crystal, case, functional, remark, "E_a for desorption of the gaseous product (Arrhenius, 250 °C) [eV]", log10 k_des (k_des in s⁻¹) for the gaseous product at 250 °C
"amorphous MoO3 surface bearing 4.1 OH groups per square nanometer, a model of the native oxide on Mo metal", "reaction O-H* + Hf(NMe2)4 → O-Hf(NMe2)3* + HNMe2 (Hf(NMe2)4 = tetrakis(dimethylamido)hafnium) at a full inhibitor layer of aniline (bound by aniline + OH* → C6H6N* + H2O; 2.7 per nm²), 1.46 nm² slab cell, gas phase at 10 Pa", transition-state theory on rev-vdW-DF2//r²SCAN+rVV10, not checked against measurements; a structure isn't fully relaxed; one patch of a glass that a learned potential made; with estimated vibrations, 0.81, 11.0